DFT results

Sc3InAl2N6 (P3m1), at 2 GPa
functional: DFT-PBEsol
lowest ω<sub>opt</sub>(Γ) (< 0 if imaginary): 94.25 cm⁻¹

SrSi2 (P6/mmm)
functional: PET-OMAD-S (machine-learned potential)
stiffness matrix element C44: 39.76 GPa
Poisson's ratio (Voigt–Reuss–Hill average): 0.360

K3Ag3Bi2 (P-6m2)
functional: PET-OMat-S (machine-learned potential)
stiffness matrix element C11: -29.98 GPa
stiffness matrix element C12: 87.13 GPa
stiffness matrix element C13: 9.02 GPa
stiffness matrix element C33: 18.20 GPa
stiffness matrix element C44: -1.48 GPa

Hf1 S1 Se1 (No. 156), ε<sub>biax</sub> = +1.5% in the (0001) plane
functional: GW (G0W0@LDA)
calculated direct gap E<sub>g</sub>,dir: 2.388 eV